Simulation summary

Compound; System; Functional; Remark; Result
c-BN; B-site P (P_B), charge state q = 0; PBEsol (partly with r²SCAN force constants) + T-matrix and Boltzmann transport; "the same calculation in r2SCAN missed its lab check; from a small supercell, whose images affect the defect strongly"; "phononic thermal conductivity at 300 K with 1 × 10¹⁷ defects per cubic centimeter 866 W m⁻¹ K⁻¹; κ_lat(300 K) at a defect concentration of 1×10¹⁸ cm⁻³ 846 W m⁻¹ K⁻¹; κ_lat(300 K) at a defect concentration of 1×10¹⁹ cm⁻³ 705 W m⁻¹ K⁻¹; lattice thermal conductivity at 300 K for a defect concentration of 1 × 10²⁰ cm⁻³ 365 W m⁻¹ K⁻¹; lattice thermal conductivity at 300 K for a defect concentration of 1 × 10²¹ cm⁻³ 138 W m⁻¹ K⁻¹"
Al0.75Sc0.25N in the flat-layer P6_3/mmc-type hexagonal structure (planarity imposed), 33.3% of cation sites occupied by Ga; σ = 0, single SQS configuration, Al20Ga16Sc12N48; r²SCAN+rVV10; not checked against measurements; energy relative to the wurtzite phase 202.9 meV per formula unit
surface reaction AlH(CH3)2* + CuCl* ⟶ AlH(CH3)2Cl* + Cu* on the Al-terminated (001) slab of θ-phase CuAl2; -; harmonic transition-state theory on RPBE//rev-vdW-DF2; "an adsorbate has partly split; the surface itself rearranges; no saddle, as the path falls straight to the products"; log10 of the backward rate constant in site⁻¹ s⁻¹ at 300 °C and unit coverages 7.9
reaction Rh(C2H4)2(acac)(g) → Rh(s) + 2 C2H4(g) + 3/2 C2H2(g) + 2 CO(g) + 2 H2(g); acac: acetylacetonate; optB88-vdW//rev-vdW-DF2; this method missed its lab check, putting depositions too far uphill; "reaction energy without zero-point or thermal corrections 6.70 eV; Gibbs reaction energy at 200 °C, all gases at 1 bar each 1.27 eV; Gibbs reaction energy at 300 °C, all gases at 1 bar each 0.31 eV; Gibbs reaction energy at 400 °C, all gases at 1 bar each -0.65 eV"